WIr4Al3 (space group P4/mmm) by PET-OMat-S (machine-learned potential) => lowest optical phonon at the zone centre (negative if imaginary) 69.55 cm⁻¹
cubic ZrCo₃B (space group No. 221) by DFT-LDA => lowest optical phonon at the zone centre (negative if imaginary) 125.6 cm⁻¹
hexagonal CsZnAs (space group No. 187) by MACE-MPA-0 (machine-learned potential) => lowest optical phonon at the zone centre (negative if imaginary) 52.01 cm⁻¹
cubic ZrPd₂Ga (space group No. 225) by HSE12 => lowest optical phonon at the zone centre (negative if imaginary) 55.10 cm⁻¹